Computed values

When a sheet of ZrNCl is calculated with HSEsol, the CBM depth below vacuum is 4.36 eV.
We ran BEEF-vdW on the (001) face of MgFeF4 (C2/c) (7.1 Å thin film) and found that its CBM depth below vacuum is 4.85 eV.
We ran SCAN+rVV10 on a freestanding sheet of YI3 (R-3) (1 ML) and found that its CBM depth below vacuum is 3.46 eV.
We ran HSE12s on the (11-20) surface of CdAlSbSe (R3m) (6.5 Å film) and found that its CBM depth below vacuum is 4.14 eV.